Simulation summary

Crystal; Space group; Case; Functional; Remark; Result
hexagonal Zr₃Co₂In₃; No. 189; -; PET-OMat-S (machine-learned potential); -; atomic volume 19.1 Å3/atom
rhombohedral SrIn₂SnO₆; No. 148; +0.5% biaxial strain in the (0001) plane; SevenNet-l3i5 (machine-learned potential); -; atomic volume 16.3 Å3/atom
rhombohedral ordered Ga₂S₀.₅Se₀.₅Te₂; No. 160; -; rev-vdW-DF2; -; atomic volume 25.0 Å3/atom
tetragonal ordered PtCdSe₀.₅Te₁.₅; No. 139; -; DFT (PBEsol); -; density of electronic states g(E) within roughly 0.2 eV on either side of the Fermi level 0.454 states/eV per atom
In3Al2AsSb4; Imm2; on the lattice of In3Ga2AsSb4; r2SCAN meta-GGA; -; median optical transition energy 3.597 eV
rhombohedral Rb₃TaSeTe₃; No. 160; -; DFT-LDA; -; effective mass of electrons 0.92 m_0
B5PAs3Sb; R3m; +1% biaxial strain in the (10-10) plane; GFN1-xTB (tight binding); -; "energy relative to the unstrained structure 2.957 meV per atom; mean in-plane stress (negative in compression) 3.447 GPa"
trigonal Mg₂Y₃Tl; No. 164; -; HSE06 hybrid DFT; -; E_form -0.30 eV per atom
Al3SiCP2N; Cm; -; r2SCAN meta-GGA; doubtful: the gap is so narrow that the bands may be inverted; orientationally averaged effective hole mass (harmonic average) 0.395 m_0
orthorhombic K₂CdSiTe₄; No. 42; -; sX-LDA; -; calculated bandgap 1.02 eV
rhombohedral Ir₂AgCu₃Al₂; No. 160; -; r2SCAN meta-GGA; -; density of electronic states g(E) within roughly 0.2 eV on either side of the Fermi level 0.401 states/eV per atom
orthorhombic MnCu₅; No. 38; -; HSE06 hybrid DFT; not the ground state; "density of electronic states g(E) within roughly 0.2 eV on either side of the Fermi level 0.238 states/eV per atom; spin polarisation in the vicinity of the Fermi level -6.21 %; maximum site-projected spin moment 4.189 Bohr magnetons"
tetragonal V₄NO; No. 109; -; HSE06 hybrid DFT; -; calculated bandgap 0.00 eV
monoclinic CuAgSiSSe₂; No. 4; -; SOGGA11-X; -; "calculated minimum vertical band gap 4.213 eV; median optical transition energy 8.235 eV"
Sn2Hg2SeTe3; R-3m; -; HSE06 hybrid DFT; doubtful: it includes the strain energy of another functional's geometry; E_form -0.17 eV per atom
Sr2Co2CuO5; Amm2; -; PET-OMat-S (machine-learned potential); -; lowest zone-center optical phonon frequency (negative if imaginary) -109.5 1/cm
monoclinic NbV₈Mo; No. 12; -; r2SCAN meta-GGA; -; atomic volume 14.0 Å3/atom
monoclinic WP₄; No. 15; -; rMS-RPBEl; -; E_form -0.21 eV per atom
orthorhombic MoReS₂Te₂; No. 44; +1.6% biaxial strain in the (001) plane; DFT (PBEsol); -; "density of electronic states g(E) within roughly 0.4 eV on either side of the Fermi level 0.432 states/eV per atom; energy relative to the unstrained structure 2.859 meV per atom; mean in-plane stress (negative in compression) 1.011 GPa"
ZnSeO4; I41/a; -0.75% uniaxial strain along [100]; rev-vdW-DF2; -; "photon energy at which the absorption coefficient reaches 10 μm⁻¹ 3.515 eV; reflectance at 589 nm 13.63 %; index of refraction at 589 nm 2.171; imaginary refractive index (589 nm) 0.000; index of refraction at 193 nm 2.130; imaginary refractive index (193 nm) 0.546"
monoclinic Cu₂SiSe₃; No. 9; +1.5% biaxial strain in the (100) plane; PBEsol+D3(BJ); -; calculated bandgap 0.22 eV
bismuth-IV; No. 64; -3% uniaxial strain along [010], other dimensions held; DFT (PBEsol); doubtful; energy relative to the unstrained structure 7.086 meV per atom
trigonal VPtS₃Se; No. 156; spins ferromagnetic; TM; -; net spin moment 0.17 μB per atom
rhombohedral Hf₂NiAl₃; No. 166; -; DFT-LDA; doubtful: it includes the strain energy of another functional's geometry; E_form -0.54 eV per atom